DFT results

| crystal | space group | system | theory | remark | result | measured |
|---|---|---|---|---|---|---|
| stannous oxide | No. 31 | -0.5% uniaxial deformation along [001] | PBE+D3(BJ) | doubtful | lattice constant b 5.730 Å; lattice constant c 3.848 Å; longest distance from O to its first shell of neighbours 2.170 Å | - |
| Ir1 Ni2 Pt1 Si2 | No. 156 | - | PET-OMat-S (machine-learned potential) | - | shear modulus (Hill average) 53.36 GPa; Young's modulus (Hill average) 144.6 GPa; elastic constant C11 303.6 GPa; elastic constant C12 169.0 GPa; elastic constant C13 127.2 GPa; elastic constant C33 162.0 GPa | - |
| cubic ZrO2 | Fm-3m | - | PBE | - | Poisson's ratio (Hill average) 0.310; longitudinal speed of sound in a polycrystal 7.817 km/s; transverse speed of sound in a polycrystal 4.105 km/s; elastic Debye temperature 611.3 K | Poisson's ratio 0.31 (cubic, 298 K); ZrO2 (phase not stated): longitudinal speed of sound 7020 m/s (ceramic, sample density 5.70 g/cm3), transverse speed of sound 3660 m/s (ceramic, sample density 5.70 g/cm3) |
| O6 Pb1 Sr1 Ti2 | No. 107 | - | PBEsol | - | volume 12.1 Å³/atom | - |
| Cu2 Ga1 O4 Sc1 | No. 164 | - | AM05 | - | volume 11.9 Å³/atom | - |
| In8 S1 Se6 W1 | No. 156 | at p = 1 GPa | r2SCAN+rVV10 | - | change in volume -2.803 % | - |
| MnFePt2 | Pmmm | - | PW91 | - | density of states within about 0.4 eV of the Fermi level 0.611 states/eV per atom; largest spin moment on one atom 3.831 μB | - |
| NiGe2 | Cmce | -1% biaxial strain in the (001) plane | PBEsol | - | density of states within about 0.4 eV of the Fermi level 0.361 states/eV per atom; mean in-plane stress, positive in tension -2.463 GPa | - |